{"compound": "tetragonal cupric oxide", "space_group": "P42/mmc", "system": "neutral Cu-site vacancy, periodic cell with 32 atoms", "method": "PBEsol", "DOS near EF (about ±0.4 eV) [states/eV per atom]": 0.532}
{"compound": "orthorhombic Al3PSb2", "space_group": "Imm2", "system": "(100) facet, t_film = 6.3 Å", "method": "HSE06@PBE", "computed band gap [eV]": 0.6}